β-Si3N4(0001) with 6.0 NH2 and 6.0 NH per nm², band of the antisymmetric N-H stretch of hydrogen-bonded NH2 bonded to Si (one mode per cell) at the reacting site after the step N-H* + HfCp(NMe2)3 → N-Hf(C5H5)(NMe2)2* + HNMe2, 1.5 nm² cell by r2SCAN+rVV10 (remark: such values missed their lab check in r2SCAN+rVV10; the product may have lower forms; rough for a hydrogen-bonded group) -> anharmonic wavenumber (Morse estimate) 3397 cm-1
hydroxylated monoclinic HfO2(-111), with 2.3 terminal OH and 2.3 bridging OH per nm², band of the O-H stretch of hydrogen-bonded OH bonded to two Hf (one mode per cell) at the reacting site before the step O-H* + SiMe2(NMe2)2 → O-SiMe2(NMe2)* + HNMe2, 1.3 nm² cell by r2SCAN+rVV10 (remark: such values missed their lab check in r2SCAN+rVV10; rough for a hydrogen-bonded group) -> anharmonic wavenumber (Morse estimate) 2813 cm-1
a-SiO2 surface at a coverage of 4.1 OH/nm², band of the O-H stretch of weakly hydrogen-bonded OH bonded to Si (3 modes per cell) at the reacting site after the step O-H* + HfCl4 → O-HfCl3* + HCl, 1.5 nm² cell by r2SCAN+rVV10 (remark: such values missed their lab check in r2SCAN+rVV10; one small patch, and a learned potential made the glass; the product may have lower forms; rough for a hydrogen-bonded group) -> anharmonic wavenumber (Morse estimate) 3541 cm-1
hydroxylated α-Al2O3(0001) slab bearing 15.3 bridging OH per square nanometer of surface, band of the O-H stretch of hydrogen-bonded OH bonded to two Al (7 modes per cell), 1.4 nm² cell by r2SCAN+rVV10 (remark: such values missed their lab check in r2SCAN+rVV10; rough for a hydrogen-bonded group) -> anharmonic wavenumber (Morse estimate) 3369 cm-1